r²SCAN with a full core hole predicts that an O atom (neighbours Zn at 1.92 Å (which has 4 O), Zn at 1.94 Å (4 O), Zn at 1.96 Å (4 O), In at 2.17 Å (6 O); 2.98 Å from the defect) at an O vacancy (charge 0; the missing O was bonded to 2 In and 2 Zn; nearest metals In at 1.7 Å, Zn at 2.1 Å, In at 2.2 Å, Zn at 2.6 Å and Ga at 3.2 Å) in amorphous In-Ga-Zn oxide (In:Ga:Zn = 3:1:1) (1 eV broadening, energy scale calibrated to ZnO's measured peak) (remark: not checked against measurements; a learned potential made the glass) has a peak cross-section of the O K-edge absorption (1st of 2 peaks) of 1.14 Mb and a peak cross-section of the O K-edge absorption (2nd of 2 peaks) of 0.41 Mb. r²SCAN + a Boltzmann size-effect model predicts that Ag₂ScAl [Fm3̄m, no. 225] ((110) top surface, current along [1-10], single crystal with fully diffuse surfaces) (remark: not checked against measurements; its bulk resistivity comes from a calculation that missed its lab check) has a square-wire resistivity at 295 K (5 nm wide) of 49.9 μΩ cm, a square-wire resistivity at 295 K (10 nm wide) of 32.7 μΩ cm and a square-wire resistivity at 295 K (20 nm wide) of 24.4 μΩ cm. LAK on r²SCAN geometries predicts that SnO₂ (space group P42/mnm) with 2.08% of the Sn atoms replaced by Si (5.7×10²⁰ cm⁻³) (periodic array of neutral dopants, at the undoped r2SCAN lattice, no spin-orbit coupling) (remark: the same calculation in HSE06 missed its lab check) has a theoretical change in the band gap on doping (between the host-like band edges) of -0.130 eV. r²SCAN+rVV10 predicts that a-SiO₂ with surface OH (rearranged structure) after OH → Cl exchange at 0.7 sites/nm² (1.45 nm² cell) (remark: one patch of a glass that a learned potential made) has a mean Bader charge (added Cl bonded to 1 Si) of -0.78 e and a mean Cl-Si bond length (added Cl bonded to 1 Si) of 2.019 Å. scalar-relativistic LDA gives a pair of neutral Ca and Tl atoms in vacuum (lowest electronic state found, relative to the separate atoms) (remark: not checked against measurements; lacks spin-orbit coupling, which matters here) an interaction energy (1.6 Å apart) of 18.10 eV, an interaction energy (1.8 Å apart) of 8.560 eV, an interaction energy (2 Å apart) of 3.790 eV, an interaction energy (2.2 Å apart) of 1.373 eV, an interaction energy (2.4 Å apart) of 0.194 eV and an interaction energy (2.6 Å apart) of -0.393 eV. rev-vdW-DF2//r²SCAN+rVV10 gives the reaction SiMe3(NMe2) → C5H14NSi* + H* (by C-H scission; SiMe3(NMe2) = (dimethylamino)trimethylsilane) on clean Ru(0001) (1.01 nm² cell) (remark: not checked against measurements) a reaction energy (from the separated reactants to the adsorbed products, with the surface annealed) of -1.81 eV. HSE06+D3(BJ)//r²SCAN+rVV10 predicts that a 4-atom W cluster on bare monoclinic HfO2(-111) (unreacted with the surface) (remark: the same calculation in r2SCAN+rVV10 missed its lab check) has an energy of the heaped or upright form less the flat-lying form of 0.60 eV. ωB97M-V//ωB97X-D3(BJ) gives the gas-phase fragmentation of AsO₂Cl⁺ to Cl⁺ and neutral AsO₂ (remark: not checked against measurements) a dissociation energy at 0 K of 4.05 eV. TASK on r²SCAN+rVV10 geometries gives a polar Pca2_1 Hf₀.₅Zr₀.₅O₂(111) slab between the (0001) faces of two ruthenium electrodes shorted together (6 cation planes thick, ordered alloy, hcp Ru strained to fit the film, abrupt single-domain model, polarization counted from cubic fluorite, with 1/2 O removed for each outermost cation at its top interface, polarized away from the top interface) (remark: the same calculation in HSE06 missed its lab check) an electron barrier (interface that the polarization points away from) of 1.95 eV, an electron barrier (interface that the polarization points toward) of 2.37 eV, a hole barrier (interface that the polarization points away from) of 3.36 eV and a hole barrier (interface that the polarization points toward) of 2.93 eV. scalar-relativistic Hartree-Fock gives a pair of neutral Ne and Re atoms in vacuum (lowest electronic state found, relative to the separate atoms) (remark: not checked against measurements) an interaction energy (0.6 Å apart) of 598.0 eV, an interaction energy (0.7 Å apart) of 338.7 eV and an interaction energy (0.8 Å apart) of 202.4 eV. rev-vdW-DF2 predicts that Ta(N(CH3)2)4 adsorbed on N-terminated ε-TaN(10-11) has a net Bader charge on the adsorbate of -0.23 e, a work function change on adsorption (one adsorbate per 1.96 nm²) of -0.75 eV and a highest harmonic wavenumber of the adsorbate of 3092 cm-1. HSE06 predicts that a pair made of a hydrogen interstitial and the oxygen self-interstitial in corundum (aluminum(III) oxide) (charge 0, spin 1/2, about C1 symmetry, nucleus: Al with 6 O at 1.84 to 2.06 Å, 1.89 Å from the atom with the most spin) (remark: this charge is never the stable one; the isotropic part lacks core polarization) has a principal ²⁷Al hyperfine value (smallest in size) of -11.3 MHz, a principal ²⁷Al hyperfine value (middle in size) of -13.4 MHz and a principal ²⁷Al hyperfine value (largest in size) of -14.0 MHz. DD-RSH-CAM gives a hafnium substitutional on silicon in beta-trisilicon tetranitride [P6₃/m, no. 176] (remark: this charge state isn't settled) a distance from the Hf atom to its nearest neighbour, N (charge +1) of 1.97 Å, a displacement of the Hf atom from the lattice site (charge +1) of 0.14 Å, a distance from the Hf atom to its nearest neighbour, N (charge 0) of 1.98 Å, a displacement of the Hf atom from the lattice site (charge 0) of 0.14 Å, a distance from the Hf atom to its nearest neighbour, N (charge -1) of 2.00 Å and a displacement of the Hf atom from the lattice site (charge -1) of 0.29 Å. r²SCAN+rVV10 gives bare buckled-dimer Ge(100), p(2×2) cell, following bromine adsorption to 1.6 × 10¹⁴ cm⁻² (1.28 nm² cell) (remark: from a provisional projection) a mean ICOHP of the intact back bonds to Ge before the modification (surface Ge bonded to 1 Br of the added atoms) of -4.86 eV and a mean ICOHP of the intact back bonds to Ge after the modification (surface Ge bonded to 1 Br of the added atoms) of -4.89 eV. transition-state theory on r²SCAN+rVV10 (no better than guessing on published processes) predicts that the initial uptake of bis(ethylcyclopentadienyl)ruthenium after the inhibitor (dimethylamino)trimethylsilane (100 Pa; a full layer wherever it stays) on bare Ru(0001) versus α-cristobalite SiO2(101) with 4.9 single silanols per nm² (precursor at 10 Pa) (remark: this method missed its lab check on sticking probabilities; first steps on ideal surfaces, not a film's selectivity; this approach missed its lab check on selectivity; uptake on Ru(0001) is rough; uptake on hydroxylated cristobalite may be too high) has a log10 of the uptake rate on Ru(0001) over that on hydroxylated cristobalite (150 °C) of 39.8, a log10 of the uptake rate on Ru(0001) over that on hydroxylated cristobalite (250 °C) of 32.4 and a log10 of the uptake rate on Ru(0001) over that on hydroxylated cristobalite (350 °C) of 27.4. PBEsol on r²SCAN geometries gives one impact of a neutral 25 eV Ar atom on Si(100)-(2×1), with one F on each dimer atom (incident along the normal, on a line that passes 1.31 Å from Si 2.5 Å below the top and 0.63 Å from Si 3.9 Å below the top, slab at 0 K) (remark: not checked against measurements; one trajectory, not a mean) a lasting energy change (of the relaxed slab holding the Ar and whatever left it, at rest, over the untouched slab and the free projectile) of 4.62 eV. LAK on r²SCAN geometries predicts that an O atom (bonded to 1 In, 1 Ga and 1 Zn; 2.85 Å from the defect) at an O vacancy (charge +2; the missing O was bonded to 1 In, 1 Ga and 2 Zn; nearest metals Ga at 1.9 Å, In at 2.1 Å, Zn at 2.5 Å, Zn at 2.5 Å and In at 3.7 Å) in amorphous InGaZnO₄ generated with a cooling rate of 3 K/ps (remark: such values missed their lab check; a learned potential made the glass) has a quadrupole coupling C_Q of ¹⁷O of 4.56 MHz. B2GP-PLYP-D3(BJ)//ωB97X-D3(BJ) gives gaseous PBr2⁻ (singlet, anion of: phosphorus dibromide) an electronic energy of the triplet relative to the singlet of 0.23 eV. LC-ωPBE-D3(BJ)/SMD//B3LYP-D4 gives the aqueous cleavage of the Si-O bond of Si-OH at a corner of the cube Si8O12, whose other corners bear H (a cluster model of SiO2) by HF2⁻ (3 further explicit waters, etchant at 1 mol/L, associative path) (remark: this method missed its lab check) a Gibbs energy barrier at 25 °C (largest rise from the reactants or any minimum reached first) of 63.3 kJ/mol and a log10 of the Eyring rate per bond in s⁻¹ (25 °C, 1 mol/L of etchant) of 1.7. HSE06 gives a pair made of a boron substitutional on gallium and the nitrogen self-interstitial in wurtzite gallium mononitride (charge +2, spin 1/2, about Cs symmetry, nucleus: N with 1 B at 1.46 Å and 3 Ga at 1.94 to 2.07 Å, 2.41 Å from the atom with the most spin) a net p spin on the atom (in its PAW sphere) of 0.016 electrons. r²SCAN+rVV10 gives TiN (100) surface, bare before adsorption, with 8.4 × 10¹⁴ Br atoms/cm² adsorbed (0.71 nm² cell) (remark: from a provisional projection) a mean Br-Ti ICOHP (added Br bonded to 1 Ti) of -4.43 eV and a mean Br-Ti bond order ICOBI (added Br bonded to 1 Ti) of 1.02. r²SCAN+rVV10 predicts that one Ca atom on a free-standing 1H-WS₂ monolayer with a top-bottom S vacancy pair at the closest possible separation (where it lands) (remark: this method missed its lab check) has a distance from the sheet's mid-plane of 2.61 Å. r²SCAN+rVV10 gives a Br atom (bonded to 3 W of the surface) of reacted HBr (split into Br (on W) and H (on W)) on clean W(110) (coverage 0.88 per nm²) (remark: other products may be lower) a shortest bond length Br-W (to the surface) of 2.65 Å, a longest bond length Br-W (to the surface) of 2.72 Å and a height above the adsorbate-free surface's top heavy atom of 2.1 Å. r²SCAN-D4//ωB97X-D3(BJ) predicts that the gas-phase ion-pair formation e⁻ + BiMe2 → BiMe⁺ + CH3⁻ + e⁻ (remark: not checked against measurements) has a thermochemical threshold energy at 0 K of 9.34 eV. scalar-relativistic CCSD(T) predicts that a pair of neutral Mg and Os atoms in vacuum (lowest electronic state found, head-on collision, by centre-of-mass energy) (remark: not checked against measurements; lacks spin-orbit coupling, which matters here) has a distance of closest approach (at 1 eV) of 2.028 Å, a distance of closest approach (at 3 eV) of 1.857 Å, a distance of closest approach (at 10 eV) of 1.577 Å, a distance of closest approach (at 30 eV) of 1.298 Å and a distance of closest approach (at 100 eV) of 1.019 Å. PBE0-D3(BJ)//ωB97X-D3(BJ) gives the gas-phase dissociative electron attachment e⁻ + TaCl5(NHMe2) → TaCl4(NHMe2) + Cl⁻ (remark: not checked against measurements) a thermochemical threshold energy at 0 K of 0.15 eV. RPBE//r²SCAN+rVV10 predicts that the reaction Al* + 3 F* + 3 HCl(g) → Al vacancy + AlCl3(g) + 3 HF(g) at a top Al atom (originally bonded to 5 F) on α-AlF₃(112̄0) (1.39 nm² cell) (remark: r2SCAN+rVV10 missed its lab check on which materials etch) has an overall reaction energy per atom removed of 2.85 eV. a collision-limit estimate on ωB97M-V//PBE0-D3(BJ) predicts that the gas-phase reaction Fe(CO)4(PMe3) → Fe(CO)4 + PMe3 (remark: not checked against measurements; unsure, as CCSD(T) disagrees; a ground state's spin is unsure) has a log10 of an upper bound on the high-pressure rate constant in s⁻¹ (200 °C) of 0.4, a log10 of an upper bound on the high-pressure rate constant in s⁻¹ (300 °C) of 4.0 and a log10 of an upper bound on the high-pressure rate constant in s⁻¹ (400 °C) of 6.5. HISS predicts that O vacancy decorated with 2 Cl atoms near the amorphous SiO₂/amorphous InGaZnO₄ interface (0.8 Å into the amorphous InGaZnO4 from interface 1) (remark: one site in one model; includes a wider rearrangement of the stack; not checked against measurements) has a binding energy (positive if bound) relative to 2 free Cl atoms (charge 0 before and after) of 6.03 eV. r²SCAN-D4//PBE0-D3(BJ) predicts that the gas-phase reaction Ir(CO)3(NO) → Ir(CO)3 + NO (remark: not checked against measurements) has a bond dissociation enthalpy at 298 K of 218.1 kJ/mol. r²SCAN+rVV10 predicts that monoclinic P21/c Hf₀.₅Zr₀.₅O₂ with 9.38% cation-site Zn doping and 4.69% of O sites vacant for charge compensation (stress-free, one quasi-random Zr15Hf14Zn3O61 cell) has a mean Born effective charge of Zn of 2.41 e, a mean Born effective charge of Hf of 5.08 e, a mean Born effective charge of Zr of 5.19 e and a mean Born effective charge of O of -2.56 e. r²SCAN+rVV10 predicts that the reaction aniline → NHPh* + H* (by N-H scission) on clean Ta(110) (1.23 nm² cell) has a Bader charge of the reacting N atom at the transition state of -1.19 e and a Bader charge of the reacting H atom at the transition state of -0.06 e.